## Ba2InZn, film with its surfaces parallel to the (110) planes, thickness of about 14 Å, with substitution of the outermost Ba by Ca
HSE03 results
calculated VBM–CBM gap: 0.0 eV

## GePtSb (P21/c), (010) face, t_film = 12.9 Å
HSE06 results
remark: doubtful: it includes the strain energy of another functional's geometry
surface formation energy: 1.2 J/m2

## AsGa3Sb2 (Pmm2), neutral As antisite on the Sb site (AsSb) (site 3 of 3), 24-site supercell
HSE06 results
calculated largest eigenvalue gap in the neighborhood of the Fermi level: 0.483 eV
calculated E_gap (HOMO-LUMO): 0.483 eV

## RhV (Cmmm)
HSE06 results
calculated VBM–CBM gap: 0.0 eV

## Au2BrI (P42cm), 2D sheet, layer count 1
LDA results
remark: doubtful: it includes the strain energy of another functional's geometry
ΔEf: -0.2 eV atom⁻¹

## Bi2O2S3Sr2 (C2/m), (010) face, t_film = 4.0 Å
HSE06 results
mean nearest-neighbor separation: 2.275 Å
height difference between the highest and lowest nuclei in the film: 2.629 Å
minimum interatomic distance: 2.062 Å

## CuLaSe3Sr (P21/m), (010) face, t_film = 6.2 Å
SG4 results
EA: 3.1 eV

## AgAl3As2Te2 (P-4m2), Se incorporated on the Te sublattice (SeTe), substituted fraction x = 1/8
r2SCAN results
energy of substitution: -0.7 eV

## Ru2Ti3W (P4/mmm), (110) face, t_film = 4.3 Å
PBEsol results
electron work function: 4.2 eV

## BGe2Ru2Sr (P4/mmm), neutral vacancy on the Sr sublattice (VSr), 24-atom supercell, elemental reference states
PET-OMAD-S (machine-learned potential) results
formation energy: 2.7 eV

## NbS (P3m1), Co incorporated on the Nb sublattice (CoNb), substituted fraction x = 1/18
r2SCAN results
a: 3.292 Å
c lattice constant: 3.322 Å
average nearest-neighbor distance at the 6-coordinate dopant site: 2.513 Å
ΔV/V (per-atom volumes): -0.265 %

## Co3Ge8Ni (C2)
r2SCAN results
D(E) averaged from about 0.4 eV below to about 0.4 eV above EF: 0.323 states/eV per atom

## Fe7Mn (Cmmm), (010) face, t_film = 5.9 Å
PBEsol results
remark: doubtful
mean nearest-neighbor separation: 2.401 Å
height difference between the highest and lowest nuclei in the film: 3.989 Å
minimum interatomic distance: 2.336 Å

## Br12Ca2HfTh (Pmm2), neutral vacancy on the Br sublattice (VBr) (site 8 of 8), 32-atom supercell, elemental reference states
r²SCAN+rVV10 results
remark: doubtful: it includes the strain energy of another functional's geometry
formation energy: 3.2 eV

## Pb6S2Se3Te (P-1)
r2SCAN results
a: 4.366 Å
b-axis lattice constant: 8.741 Å
c lattice constant: 9.764 Å

## N3WY (Pmc21), (010) face, t_film = 17.7 Å
r2SCAN results
surface formation energy: 1.1 J/m2

## P2Pt2SrY (P-3m1), (11-20) face, t_film = 8.2 Å
PBEsol results
surface formation energy: 1.4 J/m2

## Al3Co4Ta (I4/mmm), Ga incorporated on the Al sublattice (GaAl) (site 2 of 2), substituted fraction x = 1/12
r2SCAN results
D(E) averaged from about 0.4 eV below to about 0.4 eV above EF: 0.339 states/eV per atom
spin polarisation near the Fermi level: 37.23 %
total spin magnetic moment of the cell: 9.37 μ_B
largest local magnetic moment (spin contribution): 0.782 μ_B

## F6GaIn2Na (Fm-3m)
r²SCANh results
calculated largest eigenvalue gap in the neighborhood of the Fermi level: 4.083 eV
calculated E_gap (HOMO-LUMO): 4.083 eV

## S3SeSn2 (C2/m)
PET-MAD-S 1.6+D3(BJ) (machine-learned potential) results
volume per atom: 24 Å^3/atom

## Al3Ru4Ti (I4/mmm), neutral vacancy on the Ti sublattice (VTi), 32-atom supercell, elemental reference states
r2SCAN results
formation energy: 5.4 eV

## Au2CrPd3 (P2/m), Co incorporated on the Pd sublattice (CoPd) (next to 6 Au, 2 Cr and 4 Pd), substituted fraction x = 1/12
vdW-DF2 results
D(E) averaged from about 0.4 eV below to about 0.4 eV above EF: 0.858 states/eV per atom
spin polarisation near the Fermi level: -9.72 %
total spin magnetic moment of the cell: 1.877 μ_B
largest local magnetic moment (spin contribution): 3.172 μ_B

## Ba3SrO8 (Immm)
SevenNet-l3i5+D3(BJ) (machine-learned potential) results
volume per atom: 16 Å^3/atom

## N2OZr6 (Pnnm), (001) face, t_film = 9.7 Å
vdW-DF2 results
electron work function: 3.5 eV